Calculated properties

Calculations on InVO4 (indium vanadate) in Cmcm with r²SCAN+rVV10 yield a change of the mean refractive index with pressure of 4.50 10⁻³ per GPa, a largest stress-optic coefficient of 14.89 per TPa, a largest acousto-optic figure of merit for longitudinal sound of 4.96 10⁻¹⁵ s³/kg and a largest Brillouin figure n⁷p²/ρv of 210 10⁻⁹ m² s/kg.
With r²SCAN+rVV10, we obtain for KSrP in P4/nmm a change of the mean refractive index with pressure of -10.15 10⁻³ per GPa, a largest acousto-optic figure of merit for longitudinal sound of 15.18 10⁻¹⁵ s³/kg and a largest Brillouin figure n⁷p²/ρv of 86.0 10⁻⁹ m² s/kg.
Calculations on Si3(BO3)4 in F-43c with r²SCAN+rVV10 yield a change of the mean refractive index with pressure of 10.60 10⁻³ per GPa, a largest stress-optic coefficient of 6.40 per TPa, a largest acousto-optic figure of merit for longitudinal sound of 2.06 10⁻¹⁵ s³/kg and a largest Brillouin figure n⁷p²/ρv of 81.2 10⁻⁹ m² s/kg.
Calculations on BaSrTi2O6 (BST50) in R3m with r²SCAN+rVV10 yield a change of the mean refractive index with pressure of 12.09 10⁻³ per GPa, a largest stress-optic coefficient of 73.43 per TPa, a largest acousto-optic figure of merit for longitudinal sound of 27.27 10⁻¹⁵ s³/kg and a largest Brillouin figure n⁷p²/ρv of 1407 10⁻⁹ m² s/kg.
With r²SCAN+rVV10, we obtain for Rb3As9P2 in Pbcn a change of the mean refractive index with pressure of 130.28 10⁻³ per GPa, a largest stress-optic coefficient of 197.27 per TPa, a largest acousto-optic figure of merit for longitudinal sound of 436.80 10⁻¹⁵ s³/kg and a largest Brillouin figure n⁷p²/ρv of 5366.3 10⁻⁹ m² s/kg.
With r²SCAN+rVV10, we obtain for SiS2 (silicon disulfide) in Fdd2 a change of the mean refractive index with pressure of 57.89 10⁻³ per GPa, a largest stress-optic coefficient of 28.06 per TPa, a largest acousto-optic figure of merit for longitudinal sound of 106.30 10⁻¹⁵ s³/kg and a largest Brillouin figure n⁷p²/ρv of 1860 10⁻⁹ m² s/kg.
With r²SCAN+rVV10, we obtain for ordered Zr0.5Ti0.5O2 in P21 a change of the mean refractive index with pressure of 7.36 10⁻³ per GPa, a largest stress-optic coefficient of 20.03 per TPa, a largest acousto-optic figure of merit for longitudinal sound of 19.00 10⁻¹⁵ s³/kg and a largest Brillouin figure n⁷p²/ρv of 1694 10⁻⁹ m² s/kg.
Calculations on NH4In8(PH4)I10 in P-4 with r²SCAN+rVV10 yield a change of the mean refractive index with pressure of 127.17 10⁻³ per GPa, a largest acousto-optic figure of merit for longitudinal sound of 755.08 10⁻¹⁵ s³/kg and a largest Brillouin figure n⁷p²/ρv of 5467 10⁻⁹ m² s/kg.